Computed values

Calculations on atomic I adsorbed on Si-terminated Mo3Si(110) precovered with 11.8 Si per nm² (1.35 nm² cell) with rev-vdW-DF2 (remark: the surface itself rearranges) yield a shortest adsorbate-to-substrate I–Si bond distance of 2.50 Å.
With rev-vdW-DF2, we obtain for atomic I adsorbed on Si-terminated TaSi2(10-12) precovered with 11.8 Si per nm² (1.53 nm² cell) a shortest adsorbate-to-substrate I–Si bond distance of 2.48 Å.
With rev-vdW-DF2, we obtain for I on IrSi(011) (b < a < c), Si-terminated and precovered with 7.6 Si adatoms/nm² (periodic surface cell of 1.57 square nanometres) (remark: the surface itself rearranges) a shortest adsorbate-to-substrate I–Si bond distance of 2.50 Å.